Calculated properties

Within LDA, orthorhombic perovskite BaPbO3 (-0.5% axial strain in the [100] direction) is found to have a hole effective mass mh* harmonically averaged over directions of 1.541 m_0, an energy difference ΔE with respect to the unstrained lattice of 0.222 meV per atom and a σ_uniaxial (tensile > 0) of -0.821 GPa. Within LDA, monoclinic Mg2Sn2S3Se (Cm) is found to have a hole effective mass mh* harmonically averaged over directions of 0.512 m_0.